DFT results

Formula, System, Theory, Remark, Change in the ideal tensile strength from the perfect crystal's (that being pulled the same way in its smallest cell) [%]
the Σ3 (111)[1-10] symmetric tilt grain boundary in CsCl-type IrAl, "pulled along its normal at 0 K with the lateral lattice held, 32-site bicrystal 4.2 Å across at its narrowest with boundaries 14 Å apart", RPBE, not checked against measurements, -18.0
the Σ5 (310)[001] symmetric tilt grain boundary in fcc Cu, "pulled along its normal at 0 K with the lateral lattice held, 40-site bicrystal 3.6 Å across at its narrowest with boundaries 12 Å apart", GGA-PBEsol, not checked against measurements, -25.6
the Σ3 (111)[1-10] symmetric tilt grain boundary in fcc Rh, "pulled along its normal at 0 K with the lateral lattice held, 12-site bicrystal 2.7 Å across at its narrowest with boundaries 13 Å apart", RPBE, not checked against measurements; too small to tell from the scatter between runs, -5.9